alpha-Al2O3 (space group R-3c), interstitial Rh, charge +2, spin 1/2, about Ci symmetry, nucleus: Al with 6 O at 1.82 to 1.99 Å, 3.73 Å from the atom with the most spin, mean of 2 alike / HSE06 hybrid DFT / quadrupole coupling eQVzz/h of ²⁷Al -3.93 MHz / field-gradient asymmetry η 0.58 / net spin on the atom (in its Voronoi cell) 0.003 electrons / net s spin on the atom (in its PAW sphere) 0.001 electrons / net p spin on the atom (in its PAW sphere) 0.001 electrons / net d spin on the atom (in its PAW sphere) 0.001 electrons
wurtzite AlN (space group P63mc), N vacancy paired with Mg incorporated on the Al sublattice, charge +1, spin 1/2, about Cs symmetry, nucleus: Al with 3 N at 1.83 to 1.85 Å, with the most spin, mean of 2 alike / HSE06 hybrid DFT / quadrupole coupling eQVzz/h of ²⁷Al 23.0 MHz / field-gradient asymmetry η 0.11 / net spin on the atom (in its Voronoi cell) 0.219 electrons / net s spin on the atom (in its PAW sphere) 0.007 electrons / net p spin on the atom (in its PAW sphere) 0.030 electrons / net d spin on the atom (in its PAW sphere) 0.008 electrons